DFT results

According to r2SCAN, an O atom (bonded to 2 Ga and 1 Zn; 2.83 Å from the defect) at interstitial H (charge +1; as a hydroxyl; nearest metals Ga at 2.4 Å, Ga at 2.5 Å, Ga at 2.8 Å, Ga at 2.8 Å and In at 3.2 Å) in amorphous In-Ga-Zn oxide (In:Ga:Zn = 2:3:1) (remark: such values missed their lab check; a learned potential made the glass) has a quadrupole coupling C_Q of ¹⁷O of 6.39 MHz and a field-gradient asymmetry η of 0.23.
According to HSE06, antisite N on the Al sublattice (NAl) in wurtzite aluminium nitride (charge -3, spin 1/2, about C1 symmetry, nucleus: N with 1 N at 1.34 Å and 2 Al at 1.79 to 1.97 Å, part of the defect and with the most spin) has an isotropic ¹⁴N hyperfine coupling a of 22.6 MHz, an axial ¹⁴N hyperfine coupling b (A∥ = a + 2b) of 23.6 MHz, a quadrupole coupling eQVzz/h of ¹⁴N of -4.46 MHz, a field-gradient asymmetry η of 0.43, a net spin on the atom (in its Voronoi cell) of 0.443 electrons and a net s spin on the atom (in its PAW sphere) of 0.013 electrons.
According to PBEsol, wurtzite Al0.75Sc0.25N doped with 8.33% Ga on the cation sites ((0001) film at -1% biaxial strain, one quasi-random Al32Sc12Ga4N48 cell) (remark: not checked against measurements) has a longitudinal sound speed along c at open circuit of 8.97 km/s.
According to r2SCAN, SiC (F-43m) (in tension along [111], other stresses relaxed) has a distance between the Si-C neighbours that the load stretches most (at 12.5% tensile strain) of 2.141 Å, a distance between the Si-C neighbours that the load stretches most (at 15% tensile strain) of 2.222 Å and a distance between the Si-C neighbours that the load stretches most (at 17.5% tensile strain) of 2.315 Å.
At the r2SCAN level, an In atom (bonded to 4 O; 3.31 Å from the defect) at interstitial H (charge -1; as H on metal; nearest metals In at 1.8 Å, Ga at 2.7 Å, Zn at 2.8 Å, Ga at 3.1 Å and In at 3.3 Å) in reduced-density amorphous InGaZnO4 (ρ = 4.75 g cm⁻³) (remark: such values missed their lab check, which had only other elements; a learned potential made the glass; usually not the lowest form at this charge) shows a quadrupole coupling C_Q of ¹¹⁵In of 223 MHz and a field-gradient asymmetry η of 0.85.
At the vdW-DF2 level, SiHMe3 adsorbed on bare Ru(0001) (coverage 0.99 per nm², reacted: split into SiC3H9 (on Ru) and H (on Ru), 1 Si-H bond opened) (remark: the same calculation in r2SCAN+rVV10 missed its lab check; other products may be lower) shows a reactive adsorption energy from the gas (negative if exothermic) of -0.73 eV.
At the PBEsol level, an extra Al atom adsorbed on the terminating Al/Zr layer of CrB-type ZrAl(111) (ideal cut, lowest-energy termination) (remark: the same calculation in r2SCAN missed its lab check on pure metals' adatoms) shows a migration barrier (along [10-1]) of 0.88 eV, an activation energy of diffusion, formation plus migration (along [10-1], stoichiometric crystal at 300 °C) of 1.47 eV, a migration barrier (across [10-1]) of 1.11 eV and an activation energy of diffusion, formation plus migration (across [10-1], stoichiometric crystal at 300 °C) of 1.70 eV.
At the rev-vdW-DF2 level, Al(dmap)(CH3)2 adsorbed on Al-terminated θ-CuAl2(001) precovered with 10.9 O per nm² (1.83 nm² cell, dmap: 1-dimethylamino-2-propoxide) (remark: this method missed its lab check on clean surfaces; the surface itself rearranges; the layer rearranges into a lower form than its reference) shows an adsorption energy (negative if bound) of -2.90 eV and a change in adsorption energy from the clean surface (positive if weaker) of -1.25 eV.
According to r²SCAN+rVV10, MoO2Cl2 adsorbed on a full inhibitor layer of bis(dimethylamino)dimethylsilane (bound by SiMe2(NMe2)2 + H* → SiC4H12N* + C2H7N; 2.0 per nm²), less one molecule per cell, on β-Si3N4(0001) with 6.0 OH and 6.0 NH per nm² (1.50 nm² cell) (remark: the slab has a lower form) has a shortest distance from the molecule's O to the surface's H of 1.81 Å, a shortest distance from the molecule's Mo to the surface's O of 2.22 Å, a height of the precursor's Mo above the undisturbed layer's top heavy atom of -0.7 Å and a net Bader charge of the adsorbed molecule of -0.11 e.
At the r²SCAN+rVV10 level, the band of the Si-O stretch of O bonded to C and Si (mixed with the motion of the slab's own bonds; O-C stretch of CH3 bonded to O; 8 modes per cell) on α-cristobalite SiO2(101) with 4.9 OCH3 per nm² (1.6 nm² cell) (remark: such values missed their lab check in r2SCAN+rVV10; less sure, as it couples to atoms that were held) shows a harmonic wavenumber (intensity-weighted mean) of 834 cm-1 and a harmonic wavenumber with D in place of H of 798 cm-1.
At the PBEsol level, La replacing B (LaB) in c-boron nitride (neutral) (remark: from a small supercell, whose images affect the defect strongly) shows an on-site force constant of La (in any direction) of 37.3 eV/Å².
According to transition-state theory on ωB97M(2)//PBE0-D3(BJ), the gas-phase reaction SiHMe3 + HF → SiHMe2F + CH4 (remark: not checked against measurements; the barrier from the reactants' complex may be much higher) has a log10 of the rate per molecule in s⁻¹ under 100 Pa of the co-reactant (200 °C) of -14.0, a log10 of the rate per molecule in s⁻¹ under 100 Pa of the co-reactant (300 °C) of -11.0 and a log10 of the rate per molecule in s⁻¹ under 100 Pa of the co-reactant (400 °C) of -8.9.
At the optB88-vdW//r²SCAN+rVV10 level, the reaction MoO2Cl2 → MoOCl2* + O* at a full inhibitor layer of 3-hexyne (bound by hexyne → C6H9* + H*; 2.6 per nm²) on clean C54-TiSi2(001) (1.57 nm² cell) (remark: not checked against measurements; the slab has a lower form) shows a reaction energy (from the separated reactants to the adsorbed products) of -2.09 eV.
According to PBEsol on r²SCAN geometries, slip by 1/6[11-2] on the (111) plane in gold (Fm-3m, cubic) (under 2% tensile biaxial strain in the plane) (remark: not checked against measurements) has a unstable stacking fault energy (relaxed only along the normal) of 149 mJ/m² and a fault energy after the whole slip (relaxed only along the normal) of 72.4 mJ/m².
At the DD-r²SCAN level, La replacing Hf (LaHf) in hafnium(IV) silicate (I4_1/amd, tetragonal) (in its lowest form at each charge) (remark: not checked against measurements) shows a transition level above valence band (0/-1) of 1.17 eV, a pressure coefficient of the transition level's height above the valence band (0/-1) of -3 meV/GPa and a pressure coefficient of the transition level's depth below the conduction band (0/-1) of 28 meV/GPa.
According to LAK on r²SCAN geometries, a Ga atom (bonded to 4 O; 3.46 Å from the defect) at interstitial H (charge +1; as a hydroxyl; nearest metals Zn at 2.4 Å, In at 2.4 Å, Zn at 2.6 Å, Ga at 2.7 Å and Zn at 2.9 Å) in amorphous indium gallium zinc oxide with an atomic ratio of In:Ga:Zn = 2:2:1 (remark: such values missed their lab check; a learned potential made the glass) has a quadrupole coupling C_Q of ⁷¹Ga of 20.1 MHz.
At the r2SCAN level, a Zn atom (bonded to 4 O; 3.55 Å from the defect) at an O vacancy holding two H (charge +2; as one H on metal and a hydroxyl; the missing O was bonded to 3 In and 1 Zn; nearest metals Zn at 1.9 Å, In at 2.2 Å, In at 2.2 Å, In at 2.7 Å and Zn at 3.3 Å) in In-Zn-O in the amorphous phase (In:Zn at. ratio 1:1) (remark: such values missed their lab check; a learned potential made the glass; the structure isn't a minimum in HSE06) shows a quadrupole coupling C_Q of ⁶⁷Zn of 28.0 MHz and a field-gradient asymmetry η of 0.27.
At the RPBE on rescaled PBEsol geometries level, the close-packed step with a triangular microfacet (type B) between (111) terraces of cobalt disilicide (fluorite structure, unreconstructed, terrace ending in a whole Si-Co-Si layer, one layer high, from the vicinal (221) surface with terraces 10.8 Å wide, lowest-energy edge termination in PBEsol at midway chemical potentials, whose least coordinated atom is Co with 6 neighbours, stoichiometric) (remark: the same calculation in r2SCAN+rVV10 missed its lab check) shows a step formation energy per period of 517 meV and a step formation energy per length of 135.8 meV/Å.
According to harmonic transition-state theory on r²SCAN+rVV10//rev-vdW-DF2, the reaction SiH3CH3* → SiH2CH3* + H* on Ni-terminated δ-Ni2Si(100) (axes b < a < c) (remark: the same calculation in rev-vdW-DF2 missed its lab check on barriers; it probably has a faster way to split) has a log10 of the forward rate constant in s⁻¹ (200 °C) of 11.2, a log10 of the forward rate constant in s⁻¹ (300 °C) of 11.6, a log10 of the forward rate constant in s⁻¹ (400 °C) of 11.8, a log10 of the backward rate constant in s⁻¹ (300 °C, per site at unit coverages) of 6.5 and a log10 of the reaction probability per collision from the gas (300 °C) of 0.0.
According to r²SCAN on HSE06 geometries, an In vacancy (VIn) in ZB indium monophosphide (charge -1, spin 1, about C2v symmetry, nucleus: In with 4 P at 2.55 to 2.57 Å, 2.56 Å from the atom with the most spin, mean of 6 alike) (remark: a lower, rearranged state exists; the ground state is unsure) has a net spin on the atom (in its Voronoi cell) of 0.003 electrons.
According to r2SCAN, Pca2_1 Hf0.5Zr0.5O2:Sc with 6.25% Sc on the cation sublattice and 1.56% compensating plus 3.12% uncompensated V_O on the O sublattice (stress-free, one quasi-random Hf15Zr15Sc2O61 cell, uniform polarization reversal through the tetragonal structure) (remark: not checked against measurements) has a switching barrier of 48.0 meV per formula unit, an energy of the reversed state relative to the start, with the dopants left in place of 12.1 meV per formula unit and a spontaneous polarization (half the charge switched along c) of 47.8 μC/cm².
At the r²SCAN+rVV10 level, a self-standing CeO2(110) film of 9 cationic layers derived from the bulk Fm-3m fluorite structure (bare) (remark: not checked against measurements) shows a mean bond length of O bound to 3 cations (at the surface) of 2.31 Å and a mean Bader charge of O bound to 3 cations (at the surface) of -1.16 e.
According to rev-vdW-DF2//r²SCAN+rVV10, the reaction [C4H9S]* + MoOF4 → F* + [C4H9S]MoOF3* at a full inhibitor layer of butanethiol (bound by BuSH → C4H9S* + ½ H2; 5.6 per nm²) on clean TiN(100) (1.78 nm² cell) (remark: not checked against measurements; in the adsorbed product the ligand only bridges to the surface; other bonds change too; the reference layer relaxed to a lower form) has a reaction energy (from the separated reactants to the adsorbed products) of -0.56 eV.
According to HSE06, Mn on Ga's site in wurtzite GaN (P63mc) (charge 0, spin 2, about C3v symmetry, nucleus: Ga with 4 N at 1.95 to 1.96 Å, 3.17 Å from the atom with the most spin, mean of 3 alike) (remark: the isotropic part lacks core polarization) has an isotropic ⁶⁹Ga hyperfine coupling a of 6.54 MHz and an axial ⁶⁹Ga hyperfine coupling b (A∥ = a + 2b) of 0.56 MHz.
According to r2SCAN, an O atom (bonded to 3 In and 1 Zn; 3.13 Å from the defect) at an O vacancy holding one H (charge -1; as H on metal; the missing O was bonded to 1 Ga and 2 Zn; nearest metals Zn at 2.0 Å, Zn at 2.0 Å, Ga at 2.1 Å, In at 2.6 Å and Ga at 3.3 Å) in amorphous indium gallium zinc oxide with an atomic ratio of In:Ga:Zn = 5:1:3 (remark: not checked against measurements; a learned potential made the glass; metals trap two of the electrons, and in HSE06 such forms are almost never as stable as charge +1; without the cell's charged background, about 0.2 eV higher per unit of positive charge; with the core hole its sign may differ) has an initial-state O 1s binding-energy shift (relative to its element's mean in the defect-free film) of -0.15 eV and an initial-state O 1s binding-energy shift (relative to the same atom without the defect) of 0.06 eV.
According to r2SCAN, an O atom (bonded to 3 Ga and 1 Zn; 2.52 Å from the defect) at an O vacancy holding one H (charge +1; as H on metal; the missing O was bonded to 3 Ga and 1 Zn; nearest metals Ga at 1.8 Å, Ga at 2.2 Å, Ga at 2.3 Å, Zn at 2.3 Å and Ga at 2.9 Å) in amorphous indium gallium zinc oxide with an atomic ratio of In:Ga:Zn = 1:3:2 (remark: such values missed their lab check; a learned potential made the glass) has a quadrupole coupling C_Q of ¹⁷O of -2.83 MHz and a field-gradient asymmetry η of 0.75.
At the PBE0-D3(BJ)/SMD//B3LYP-D4 with 12 explicit outer waters level, the formation of [MoO3(H3SiO4)]⁻ from [MoO2(H3SiO4)(OH)(H2O)2] in aqueous solution with release of 2 H2O and one H⁺ (ligand, in any protonation state: silicate) (remark: the same calculation in ωB97M-V/SMD missed its lab check; the method's mean absolute error on like measurements is 2.2 log units) shows a pKa at 25 °C of -3.2.
According to scalar-relativistic LDA, an isolated pair of neutral Fe and Tc atoms (lowest electronic state found, relative to the separate atoms) (remark: not checked against measurements) has an interaction energy (0.6 Å apart) of 980.1 eV, an interaction energy (0.7 Å apart) of 524.5 eV, an interaction energy (0.8 Å apart) of 289.3 eV, an interaction energy (0.9 Å apart) of 164.4 eV, an interaction energy (1 Å apart) of 94.35 eV and an interaction energy (1.1 Å apart) of 53.07 eV.
According to HSE06-D3(BJ)//r²SCAN+rVV10, the reaction Mo(C6H6)* + H2 → MoH(C6H6)* + H* (with that H on an atom that held the fragment) on amorphous Al2O3 with 7.2 OH per nm², carrying the product of Mo(C6H6)2 → Mo(C6H6)* + C6H6 (1.11 nm² cell) (remark: not checked against measurements; one patch of a glass that a learned potential made; the precursor's own reaction is doubtful; the slab has a lower form) has a reaction energy (from the separated reactants to the adsorbed products, with the surface annealed) of 0.65 eV.
According to ωB97M-V/C-PCM//B3LYP-D4, the cleavage of the In–Sb bond by H3PO4 in water for the In(OH)2(H2O)-SbH2 cluster model of InSb (3 further explicit waters, etchant at 1 mol/L, a path on which the metal first binds the new group) (remark: this method missed its lab check; the change with temperature is unreliable; the metal has fewer neighbors than in many solids, so may react far more easily than its film; the metal may hold too few waters; ωB97M-V's barriers on metals are below measured ones) has a log10 of the Eyring rate per bond in s⁻¹ (80 °C, 1 mol/L of etchant) of -7.8 and a log10 of the Eyring rate per bond in s⁻¹ (160 °C, 1 mol/L of etchant) of -3.9.
According to rev-vdW-DF2, the reaction Mo(CO)6(g) + 6 N2O(g) → Mo(s) + 6 CO2(g) + 6 N2(g) (remark: this method missed its lab check, putting depositions too far uphill) has an electronic reaction energy of -15.75 eV, a reaction free energy with each gas at 1 bar (200 °C) of -18.99 eV, a reaction free energy with each gas at 1 bar (300 °C) of -19.62 eV and a reaction free energy with each gas at 1 bar (400 °C) of -20.26 eV.
According to ωB97X-D3(BJ), the gas-phase reaction WF6 + SiH(OSiH3)3 → W(Si(OSiH3)3)F5 + HF (second reactant: a molecular model of a hydride; surface modeled: silica) has a W-F distance (reacting bond in the first reactant) of 1.84 Å, a W-F Mayer bond order (reacting bond in the first reactant) of 1.09, a Hirshfeld charge on the W in the first reactant of 0.99 e, a H-Si distance (reacting bond in the second reactant) of 1.47 Å and a H-Si Mayer bond order (reacting bond in the second reactant) of 0.97.